At the transition-state theory on optB88-vdW//r²SCAN+rVV10 level, the reaction O-H* + Ru(acac)3 → O-Ru(acac)2* + Hacac (Ru(acac)3 = tris(acetylacetonato)ruthenium) at a full inhibitor layer of bis(dimethylamino)dimethylsilane (bound by SiMe2(NMe2)2 + H* → SiC4H12N* + C2H7N; 2.1 per nm²), less one molecule per cell, on a-SiO$_{2}$ with a surface OH coverage of 4.1 per nm² (1.45 nm² cell, gas at 10 Pa) (remark: not checked against measurements; one patch of a glass that a learned potential made; the reference layer relaxed to a lower form; the slab has a lower form; with estimated vibrations) shows a Arrhenius activation energy of the reaction from the adsorbed state (250 °C) of 1.25 eV, a log10 of the rate constant of the reaction from the adsorbed state in s⁻¹ (250 °C) of -1.5, a log10 of the reverse rate constant in s⁻¹ (250 °C) of 7.9, a Arrhenius activation energy of desorption of the gaseous product (250 °C) of 1.23 eV, a log10 of the rate constant of desorption of the gaseous product in s⁻¹ (250 °C) of 5.8 and a log10 of the reaction probability per collision (250 °C) of -7.5.
According to LAK on r²SCAN geometries, an O atom (bonded to 1 Ga and 3 Zn; 3.46 Å from the defect) at an O vacancy (charge +2; the missing O was bonded to 1 In, 1 Ga and 2 Zn; nearest metals Zn at 2.6 Å, Zn at 2.9 Å, Ga at 3.1 Å, In at 3.1 Å and In at 3.4 Å) in amorphous In-Ga-Zn-O (In:Ga:Zn = 3:1:2) (remark: such values missed their lab check; a learned potential made the glass; includes a lasting rearrangement of the glass) has a quadrupole coupling C_Q of ¹⁷O of 3.17 MHz.
At the r²SCAN-D4//PBE0-D3(BJ) level, the gas-phase reaction [ZnMeBr]2 → 2 ZnMeBr (remark: not checked against measurements) shows a dissociation enthalpy at 298 K of 62.4 kJ/mol.
At the r²SCAN+rVV10//rev-vdW-DF2 level, *Rh(CH$_{2}$CHCHCH) → *Rh + *CH$_{2}$CHCHCH on Rh(111) (remark: this method puts whole depositions too far uphill; the slab's lower magnetic state isn't used) shows a reaction energy (each species adsorbed separately) of 0.28 eV.